DFT results

Task: estimate the DFT-r2SCAN result for a near-interface O vacancy complexed with 2 F atoms at Al2O3/Si(001) (d = 0.2 Å from interface 1 (upper Si(001)/a-Al2O3 interface) into amorphous Al2O3) (remark: one site in one model; not checked against measurements).
Answer: binding energy (positive if bound) relative to 2 separate atoms of interstitial F 7.1 Å into the amorphous Al2O3 (Fermi level at the VBM of Si) 1.06 eV, binding energy (positive if bound) relative to 2 separate atoms of interstitial F 7.1 Å into the amorphous Al2O3 (Fermi level at mid-gap of Si) 0.30 eV and binding energy (positive if bound) relative to 2 separate atoms of interstitial F 7.1 Å into the amorphous Al2O3 (Fermi level at the CBM of Si) -0.45 eV